* Al$_{3}$Ga$_{2}$O$_{8}$(100) surface [C2/m], thickness t = 13.5 Å: OFR2 (remark: doubtful: it includes the strain energy of another functional's geometry) E$_{surf}$ 1.14 J m⁻²
* Ag$_{5}$Au$_{3}$ [I$\bar{4}$m2]: r2SCAN meta-GGA density of electronic states g(E) within roughly 0.2 eV on either side of the Fermi level 0.229 states/eV per atom
* ordered Ga$_{0.5}$Al$_{1.5}$BAs$_{3}$ [P3m1], substitutional C impurity at the As site (site 6 of 6), site fraction 1/18: r2SCAN meta-GGA ΔE$_{sub}$ 1.36 eV
* NiSr$_{2}$H$_{5}$(100) surface [I4mm], thickness t = 7.8 Å: MACE-MPA-0 (machine-learned potential) E$_{surf}$ 0.70 J m⁻²